crystal; symmetry; case; theory; remark; result
amorphous 3:1:2 indium-gallium-zinc oxide; -; O atom (bonded to 3 In and 1 Zn at 2.06 to 2.24 Å), quenched, defect-free, sample ID 1; HSE06 on r²SCAN geometries; "such values missed their lab check; a learned potential made the glass; the sign means little, as η is near 1"; quadrupole coupling C_Q of ¹⁷O 1.37 MHz
AlN; -; P_N, charge +1, spin 1/2, about C3v symmetry, nucleus: Al with 3 N at 1.85 Å and 1 P at 2.42 Å, 2.42 Å from the atom with the most spin; PBEsol on HSE06 geometries; the isotropic part lacks core polarization; "isotropic ²⁷Al hyperfine coupling a -14.3 MHz; axial ²⁷Al hyperfine coupling b (A∥ = a + 2b) 7.63 MHz"
amorphous HfO2 between W(110) electrodes with 6.2 more O per nm²; -; "O atom (bonded to 3 W at 2.09 to 2.15 Å and 1 Hf at 2.25 Å; 1.4 Å outside the electrode's outer plane) in a stack"; PBEsol ΔSCF on r²SCAN geometries; "atoms' shifts narrowly missed their lab check; one small model of the interface; the stack has a lower, rebuilt form; the oxide's binding energies are probably too high"; core-level O 1s binding energy (from the Fermi level, calibrated to one measured line) 531.45 eV
Al(111)/w-Al0.67Sc0.33N(0001)/Al(111) capacitor in short circuit; -; 8 cation planes thick, ordered alloy with zigzag chains of the rarer cation, fcc Al strained to fit the film, abrupt single-domain model, with 1/3 F added for each outermost cation at its top interface, at the bottom electrode; r²SCAN+rVV10; "this method missed its lab check; an electrode reconstructed; includes any change in the interface's bonding"; "change in the electron barrier on polarization switching (pointing away from the electrode minus toward it) -0.25 eV; change in the electron barrier on polarization switching (pointing away from the electrode minus toward it, scaled to a thick film) -0.26 eV; effective screening length -0.011 Å"
3C-SiC; F-43m; Ba_Si; DD-RSH-CAM; -; "distance from the Ba atom to its nearest neighbour, C (charge -1) 2.32 Å; displacement of the Ba atom from the lattice site (charge -1) 0.23 Å"
the gas-phase reaction YCl2(OMe) → YCl2 + OMe; -; -; a collision-limit estimate on PBE0-D3(BJ); not checked against measurements; "log10 of an upper bound on the high-pressure rate constant in s⁻¹ (200 °C) -34.4; log10 of an upper bound on the high-pressure rate constant in s⁻¹ (300 °C) -25.3; log10 of an upper bound on the high-pressure rate constant in s⁻¹ (400 °C) -18.9"
two-atom system of uncharged O and Cu in free space; -; different orbitals for different spins, lowest state found; scalar-relativistic r²SCAN; -; "net number of unpaired spins (0.125 Å apart) 1; net number of unpaired spins (0.15 Å apart) 1; net number of unpaired spins (0.2 Å apart) 1; net number of unpaired spins (0.25 Å apart) 1; net number of unpaired spins (0.3 Å apart) 1; net number of unpaired spins (0.35 Å apart) 1"
the reaction Al(CH3)I* → AlI* + CH3* on Al-terminated θ-CuAl2(001); -; -; harmonic transition-state theory on optB88-vdW//rev-vdW-DF2; the same calculation in rev-vdW-DF2 missed its lab check on barriers; "log10 of the forward rate constant in s⁻¹ (200 °C) 4.6; log10 of the forward rate constant in s⁻¹ (300 °C) 5.9; log10 of the forward rate constant in s⁻¹ (400 °C) 6.8; log10 of the backward rate constant in s⁻¹ (300 °C, per site at unit coverages) 8.2"
α-cristobalite SiO2(101) with 4.9 ≡Si-OH per nm² (one OH per surface Si bearing it); -; "etch step (*O)2SiF2 + HCl(g) → (*O)SiClF2 + *OH (HCl breaking the Si-O back bond; once the site has reacted with 1 HF), periodic surface cell, 1.63 nm² in area"; transition-state theory on HSE06-D3(BJ)//r²SCAN+rVV10; r2SCAN+rVV10 missed its lab check on barriers; "log10 of the rate of crossing the barrier in s⁻¹ (from the gas at 1 Torr, per free site, 25 °C) -17.4; log10 of the rate of crossing the barrier in s⁻¹ (from the gas at 1 Torr, per free site, 250 °C) -9.0; log10 of the rate of crossing the barrier in s⁻¹ (from the gas at 1 Torr, per free site, 600 °C) -4.5; log10 of the rate constant of crossing the barrier in s⁻¹ (from the adsorbed state, 25 °C) -15.3; log10 of the rate constant of crossing the barrier in s⁻¹ (from the adsorbed state, 250 °C) -3.7; log10 of the rate constant of crossing the barrier in s⁻¹ (from the adsorbed state, 600 °C) 2.5"
diamond cubic Si; Fd-3m; O on Si's site, charge -1, C2v symmetry, local vibrational mode: the highest of 2, an asymmetric Si-O-Si stretch; HSE06 at r²SCAN's lattice; -; harmonic wavenumber (64-site cell, one k-point) 891 cm-1
amorphous oxide of In and Zn in the atomic ratio 1:3; -; "O atom (bonded to 1 In and 3 Zn; 3.40 Å from the defect) at an O vacancy holding one H (charge +1; as H on metal; the missing O was bonded to 1 In and 3 Zn; nearest metals Zn at 1.9 Å, Zn at 2.0 Å, In at 2.3 Å, Zn at 2.4 Å and Zn at 3.1 Å)"; DFT-r2SCAN; "such values missed their lab check; a learned potential made the glass"; "quadrupole coupling C_Q of ¹⁷O 3.06 MHz; field-gradient asymmetry η 0.57"
gaseous FeI(CO)2; -; name: dicarbonyliodoiron; ωB97M-V without VV10//ωB97X-D3(BJ); not checked against measurements; mean static electronic polarizability 15.1 Å³
amorphous oxide of In and Zn in the atomic ratio 1:1; -; "Zn atom (with a share of the trapped electrons; neighbours O at 1.95, 1.97 and 2.01 Å; nearest metal In at 2.65 Å; 4.96 Å from the defect) at interstitial H (charge -1; as a hydroxyl; nearest metals Zn at 2.3 Å, In at 2.5 Å, In at 2.6 Å, In at 2.8 Å and In at 2.8 Å)"; LAK on r²SCAN geometries; "such values missed their lab check; a learned potential made the glass; metals trap two of the electrons, and in HSE06 such forms are almost never as stable as charge +1; includes a lasting rearrangement of the glass"; "quadrupole coupling C_Q of ⁶⁷Zn -13.8 MHz; field-gradient asymmetry η 0.78"
polar orthorhombic (Pca21) ZrO2 with Sn on 3.12% of the cation sites and uncompensated vacancies on 1.56% of the O sites; -; stress-free, one quasi-random Zr31SnO63 cell; DFT-r2SCAN; not checked against measurements; "Hill bulk modulus 192 GPa; Hill shear modulus 100 GPa"
bare (110) face of tungsten; -; full inhibitor layer of pyrrole (bound by pyrrole → C4H4N* + ½ H2), inhibitor coverage 4.7 nm⁻² (molecules), 1.48 nm² cell; RPBE//r²SCAN+rVV10; "r2SCAN+rVV10 missed its lab check on layers' densities and losses; the full layer is unfavourable at 200 °C and 100 Pa"; "mean reaction energy per molecule 0.16 eV; reaction energy of putting back the most weakly held molecule 1.01 eV"
SiFI3* dissociation to SiFI2* + I* on the NiSi(111) surface exposing both Ni and Si; -; -; harmonic transition-state theory on rev-vdW-DF2; this method missed its lab check on barriers; "log10 of the forward rate constant in s⁻¹ (200 °C) 11.8; log10 of the forward rate constant in s⁻¹ (300 °C) 12.0; log10 of the forward rate constant in s⁻¹ (400 °C) 12.1; log10 of the backward rate constant in s⁻¹ (300 °C, per site at unit coverages) -4.0; log10 of the reaction probability per collision from the gas (300 °C) -0.1"
γ2′-AuCd; -; after r2SCAN structural relaxation, unit cell with b < a < c; DFT-PBEsol; -; "product ρλ of resistivity and mean free path (constant mean free path, along a) 8.91 ×10⁻¹⁶ Ω m²; product ρλ of resistivity and mean free path (constant mean free path, along b) 9.40 ×10⁻¹⁶ Ω m²; product ρλ of resistivity and mean free path (constant mean free path, along c) 9.71 ×10⁻¹⁶ Ω m²; product ρλ of resistivity and mean free path (constant mean free path, from the conductivity's mean over directions) 9.32 ×10⁻¹⁶ Ω m²"
CH3CH(CH3)NCHCNCH(CH3)CH3* dissociation to CH3CH(CH3)NCCHNC(CH3)CH3* + H* on the CoSi(100) surface exposing both Co and Si; -; -; rev-vdW-DF2; this method missed its lab check; activation barrier from the adsorbed reactant 0.86 eV
gas-phase dissociative ionization e⁻ + Ni(CO)3(NMe3) → Ni(CO)3⁺ + NMe3 + 2 e⁻; -; -; PBE0-D3(BJ)//ωB97X-D3(BJ); "not checked against measurements; the double hybrid and the other functionals disagree"; thermochemical threshold energy at 0 K 8.57 eV
HfZrO4; Pc; Cu on Hf's site, net spin 2 μB at charge -1 and 1 μB at charge -2; HISS; "the host also self-traps holes; such barriers missed their lab check, and real ones can be far lower"; "classical capture barrier from the configuration-coordinate curves (hole capture at charge -2) 0.11 eV; Marcus capture barrier (hole capture at charge -2) 0.07 eV"
O-deficient site (V_O) with 2 F added, close to the a-SiO2/a-InGaZnO4 interface; -; 0.7 Å from interface 2 on the amorphous InGaZnO4 side; DFT-r2SCAN; "one site in one model; not checked against measurements"; binding energy (positive if bound) relative to 2 free F atoms (charge 0 before and after) 10.77 eV
amorphous In-Ga-Zn oxide (In:Ga:Zn = 2:1:1); -; "In atom (bonded to 5 O; 2.85 Å from the defect) at interstitial H (charge -1; as a hydroxyl; nearest metals Zn at 2.4 Å, Zn at 2.5 Å, In at 2.6 Å, In at 2.8 Å and In at 3.0 Å)"; LAK on r²SCAN geometries; "such values missed their lab check, which had only other elements; a learned potential made the glass; metals trap two of the electrons, and in HSE06 such forms are almost never as stable as charge +1"; quadrupole coupling C_Q of ¹¹⁵In 124 MHz
amorphous InGaZnO4 generated with a cooling rate of 3 K/ps; -; "Zn atom (bonded to 5 O; 3.04 Å from the defect) at interstitial H (charge -1; as a hydroxyl; nearest metals Zn at 2.3 Å, Zn at 2.5 Å, In at 2.6 Å, In at 2.6 Å and Ga at 3.0 Å)"; LAK on r²SCAN geometries; "such values missed their lab check; a learned potential made the glass; it may ionize in a larger cell; metals trap two of the electrons, and in HSE06 such forms are almost never as stable as charge +1"; quadrupole coupling C_Q of ⁶⁷Zn -15.6 MHz
gaseous IrMe2; -; name: dimethyliridium; binary-encounter-Bethe (BEB) theory on Hartree-Fock orbitals with an ωB97M-V threshold; "not checked against measurements; Hartree-Fock's electronic state may differ from DFT's"; "total electron-impact ionization cross section at 8 eV 0.00318 Å²; total electron-impact ionization cross section at 10 eV 0.238 Å²; total electron-impact ionization cross section at 12 eV 0.942 Å²; total electron-impact ionization cross section at 15 eV 2.46 Å²; total electron-impact ionization cross section at 20 eV 5.45 Å²; total electron-impact ionization cross section at 30 eV 9.31 Å²"